DFT results

We ran DFT (PBEsol) on antisite disorder in CoSi2 in Fm-3m (long-range order parameter 0.89, where 1 is ordered and 0 random, begun with parallel moments) and found that its typical Co–Co nearest-neighbor distance is 3.74 Å, its typical nearest-neighbor distance from Co to Si is 2.26 Å and its typical Si–Si nearest-neighbor distance is 2.60 Å.